First-principles data

CdO$_4$V$_2$ (space group I4$_1$/a, #88) was studied in r²SCAN+U, where its second-order elastic constant C$_{16}$ equals 0.9 GPa.
AgGa$_2$Ir$_2$ (space group P4/mbm, #127) was studied in DFT (r2SCAN), where its second-order elastic constant C$_{11}$ equals 247 GPa, its second-order elastic constant C$_{12}$ equals 192 GPa, its second-order elastic constant C$_{13}$ equals 136 GPa, its second-order elastic constant C$_{33}$ equals 318 GPa, its second-order elastic constant C$_{44}$ equals 61.1 GPa and its second-order elastic constant C$_{66}$ equals 47.0 GPa.